Computed values

When the aqueous conversion of [Cu(C4H2O4)(H2O)3]⁻ (tetrahedral, singlet, ligand bound by 1 carboxyl O) to [Cu(C4H2O4)(H2O)]⁻ (T-shaped, singlet, ligand bound by 2 carboxyl O) (balanced by liquid water; ligand, in any protonation state: maleate) is calculated with ωB97M-V/SMD//B3LYP-D4 with 12 explicit outer waters and a learned potential's vibrations (remark: not checked against measurements; unsure by about 10 kJ/mol), the ΔG° at 25 °C is 20.0 kJ/mol.
We ran r2SCAN+rVV10 on a 2-atom Mn cluster on bare cubic TaN(100), distorted (lowest form found, unreacted with the surface) (remark: this method missed its lab check; rests on an intact structure that is metastable against reacting with the surface; the slab's magnetism may be an artefact; a soft, vacancy-free slab, unlike the real crystal) and found that its E<sub>b</sub>/n relative to isolated adatoms (positive = attractive) is 0.38 eV and its single-atom removal energy, referenced to an isolated adatom on the surface is 0.77 eV.
We ran ωB97M-V//ωB97X-D3(BJ) on the gas-phase silylation Co(acac)2 + Si2H6 → Co(SiH3)(acac) + SiH3OC(CH3)(CHC(CH3)(O)) (acac: acetylacetonate) and found that its quantum tunnelling correction factor at 100 °C from the Eckart model for the highest transition state is 1, its quantum tunnelling correction factor at 200 °C from the Eckart model for the highest transition state is 1, its quantum tunnelling correction factor at 300 °C from the Eckart model for the highest transition state is 1 and its quantum tunnelling correction factor at 400 °C from the Eckart model for the highest transition state is 1.
When Sn on the La site in hexagonal lanthanum oxide (#164) (spin-polarized, total moment 0 μB at charge state +1 and 1 μB at charge state 0, not the lowest-energy structure but a metastable one at charge state +1) is calculated with r2SCAN (remark: one charge is never the lowest (negative U); such values missed their lab check), the ΔE<sub>rel</sub> at q = +1, initial geometry q = 0 is 1.13 eV, the Huang–Rhys S of the final charge state +1 after a vertical transition at the geometry of charge state 0 is 37, the effective phonon energy ħΩ in charge state +1, along the +1/0 configuration coordinate is 25 meV, the ΔE<sub>rel</sub> at q = 0, initial geometry q = +1 is 1.30 eV, the Huang–Rhys S of the final charge state 0 after a vertical transition at the geometry of charge state +1 is 41 and the effective phonon energy ħΩ in charge state 0, along the +1/0 configuration coordinate is 27 meV.